According to HSEsol, LaBS$_{3}$ (space group Pna2$_{1}$, #33) has a net magnetic moment μ of 0.00 μB per atom.